SrCdAlF₇ (Pnma)
functional: r²SCAN+rVV10
formation energy per atom: -3.6 eV atom⁻¹